Simulation summary

Calculations on Al3PAsSb (space group Cm, No. 8) with HSE06 hybrid DFT yield a calculated E_g of 1.32 eV. With r2SCAN+rVV10, we obtain for MgBi2O6 (space group P42/mnm) (+3% uniaxial strain along [001], other dimensions held) a calculated E_g of 0.00 eV. As measured, unstrained MgBi2O6 (P42/mnm) has an optical gap of 1.61 eV (diffuse reflectance). With r2SCAN+rVV10, we obtain for Zr3TiZn2N2 (space group Pm, No. 6) a calculated E_g of 0.00 eV. Calculations on LiNbO2 (space group P63/mmc) (-2% uniaxial strain along [11-20]) with r2SCANh yield a calculated E_g of 2.25 eV. With PBE0, we obtain for K2SeCl4 (space group I4/mmm, No. 139) (in the K2TeCl4 lattice) a calculated E_g of 4.22 eV. With r2SCAN+rVV10, we obtain for TiNbVW (space group F-43m, No. 216) a calculated E_g of 0.00 eV. Calculations on MgCdTe2 (space group P-4m2, No. 115) (ε_biax = +1.2% in the (001) plane) with PBEsol+D3 yield a calculated E_g of 1.57 eV. With r2SCAN meta-GGA, we obtain for Ni2PdInSn2 (space group Imma, No. 74) a calculated E_g of 0.00 eV. Calculations on HgTeS2 (space group C2/m) with HSE06+D3 yield a calculated E_g of 1.25 eV. Calculations on Pd2RhAl (space group P4/mmm, No. 123) with r2SCAN-L yield a calculated E_g of 0.00 eV. Calculations on NaLiNb2O4 (space group P-3m1) (1 + 1 superlattice) with r2SCAN meta-GGA yield a calculated E_g of 1.81 eV. With HSE06 hybrid DFT, we obtain for alpha-quartz GeO2 (space group P3221) a calculated E_g of 5.35 eV. As measured, it has a band gap of 6.6 eV (hexagonal, quartz type).